* antiperovskite NiMn₃N: r2SCAN meta-GGA principal component of the electric field gradient at the manganese site -7.19 ×10²¹ V/m², EFG asymmetry parameter η at the Mn site 0.19, absolute value of the nuclear quadrupole coupling constant of manganese 57.3 MHz, frequency of the uppermost Mn NQR line 17.1 MHz, principal component of the electric field gradient at the nickel site -0.89 ×10²¹ V/m², EFG asymmetry parameter η at the Ni site 0.00
* GaZn₂RhSr (P4/mmm): r2SCAN meta-GGA principal component of the electric field gradient at the strontium site -0.03 ×10²¹ V/m², principal component of the electric field gradient at the rhodium site 0.42 ×10²¹ V/m², EFG asymmetry parameter η at the Rh site 0.00, principal component of the electric field gradient at the zinc site -13.7 ×10²¹ V/m², EFG asymmetry parameter η at the Zn site 0.07, absolute value of the nuclear quadrupole coupling constant of zinc 40.4 MHz
* TaFe₂S₃ (P2₁/m): r2SCAN+rVV10 principal component of the electric field gradient at the tantalum site -15.2 ×10²¹ V/m², EFG asymmetry parameter η at the Ta site 0.65, absolute value of the nuclear quadrupole coupling constant of tantalum 1163 MHz, frequency of the uppermost Ta NQR line 238 MHz
* Sc3RhGa5 (P-62m): r2SCAN meta-GGA principal component of the electric field gradient at the scandium site 1.55 ×10²¹ V/m², EFG asymmetry parameter η at the Sc site 0.79, absolute value of the nuclear quadrupole coupling constant of scandium 8.23 MHz, frequency of the uppermost Sc NQR line 1.65 MHz, principal component of the electric field gradient at the rhodium site -0.64 ×10²¹ V/m², EFG asymmetry parameter η at the Rh site 0.00